First-principles data

1. β-Si3N4(0001) with 6.0 NH2/nm² and 6.0 NH/nm², band of the bend of NH bonded to Mo and N (the lower in wavenumber of 2 such; one mode per cell) at the reacting site after the step N-MoF5* + N2H4 → N-MoF4(NHNH2)* + HF (earlier: MoF6 binds at N-H and loses F as HF; one surface proton had also moved), cell area 1.5 nm²: r2SCAN+rVV10 (remark: the product may have lower forms; less sure, as it couples to atoms that were held) relative contribution of the named vibration to the band 61 %
2. Q³ α-cristobalite SiO2(101) surface (4.9 SiOH nm⁻²), band of the Si-O stretch of OH bonded to Hf and Si (mixed with the motion of the slab's own bonds; one mode per cell) at the reacting site before the step O-HfCl3* + N2H4 → O-HfCl2(NHNH2)* + HCl (earlier: HfCl4 binds at O-H and loses Cl as HCl), cell area 1.6 nm²: r2SCAN+rVV10 (remark: less sure, as it couples to atoms that were held) relative contribution of the named vibration to the band 65 %
3. H/Si(001)-(2×1) (fully covered apart from the reacting sites), band of the antisymmetric deformation of SiH3 bonded to Si (mixed with the antisymmetric deformation of SiH3 bonded to Ge; 2 modes per cell) at the reacting site after the step Si2H6(g) → SiH3* + SiH3* (at the two atoms of one dimer (bare Si and bare Ge)), cell area 2.4 nm²: r2SCAN+rVV10 (remark: the product may have lower forms) relative contribution of the named vibration to the band 55 %